V7Ru6B8 (P6/m, hexagonal) by r2SCAN meta-GGA -> ε″ (interband, 0.5 eV) 88, ε″ (interband, 0.75 eV) 47, ε″ (interband, 1 eV) 43, ε″ (interband, 1.25 eV) 47, ε″ (interband, 1.5 eV) 40, ε″ (interband, 2 eV) 34
SmScGe (I4/mmm, tetragonal) by r2SCAN meta-GGA -> ε″ (interband, 3 eV) 11, ε″ (interband, 5 eV) 9.8